First-principles data

Task: estimate the r2SCAN meta-GGA result for a hydrogen interstitial in zinc blende GeSi (ordered host, defect in charge state -1).
Answer: on-site force constant of H along the softest direction 2.4 eV/Å², intermediate principal on-site spring constant k_mid of hydrogen 2.4 eV/Å² and maximum principal value of the onsite force-constant tensor Φ_ii of the hydrogen atom 7.4 eV/Å²

Task: estimate the r2SCAN meta-GGA result for H on As's site in zinc-blende GaAs in F-43m (charge -2, H relaxed off the site, like an interstitial beside a vacancy) (remark: rough, as an atom is too loosely held to be harmonic).
Answer: on-site force constant of H along the softest direction 0.9 eV/Å², intermediate principal on-site spring constant k_mid of hydrogen 0.9 eV/Å² and maximum principal value of the onsite force-constant tensor Φ_ii of the hydrogen atom 11.5 eV/Å²

Task: estimate the HSE06 hybrid DFT result for hydrogen incorporated on the phosphorus sublattice in gallium phosphide (net charge +2, off-centre H in the optimised geometry) (remark: rough, as an atom is too loosely held to be harmonic).
Answer: on-site force constant of H along the softest direction 1.1 eV/Å², intermediate principal on-site spring constant k_mid of hydrogen 1.1 eV/Å² and maximum principal value of the onsite force-constant tensor Φ_ii of the hydrogen atom 8.9 eV/Å²

Q: What does HSE06 hybrid DFT give for H on C's site in C in Fd-3m (charge +1, H relaxed off the site) (remark: from a small supercell, whose images affect the defect strongly)?
A: The on-site force constant of H along the softest direction is 6.6 eV/Å², the intermediate principal on-site spring constant k_mid of hydrogen is 6.6 eV/Å² and the maximum principal value of the onsite force-constant tensor Φ_ii of the hydrogen atom is 41.1 eV/Å².

Task: estimate the DFT (PBEsol) result for a hydrogen interstitial in wurtzite beryllium oxide in P6_3mc, hexagonal (charge state -1).
Answer: on-site force constant of H along the softest direction 9.5 eV/Å², intermediate principal on-site spring constant k_mid of hydrogen 14.5 eV/Å² and maximum principal value of the onsite force-constant tensor Φ_ii of the hydrogen atom 14.5 eV/Å²

Task: estimate the r2SCAN meta-GGA result for hydrogen incorporated on the oxygen sublattice in zinc oxide (charge state +1) (remark: rough, as an atom is too loosely held to be harmonic).
Answer: on-site force constant of H along the softest direction 1.7 eV/Å², intermediate principal on-site spring constant k_mid of hydrogen 2.5 eV/Å² and maximum principal value of the onsite force-constant tensor Φ_ii of the hydrogen atom 2.5 eV/Å²

Task: estimate the r2SCAN meta-GGA result for interstitial H in 4H-SiC in P63mc (4H polytype, charge +1) (remark: rough, as an atom is too loosely held to be harmonic).
Answer: on-site force constant of H along the softest direction 0.9 eV/Å², intermediate principal on-site spring constant k_mid of hydrogen 4.9 eV/Å² and maximum principal value of the onsite force-constant tensor Φ_ii of the hydrogen atom 25.1 eV/Å²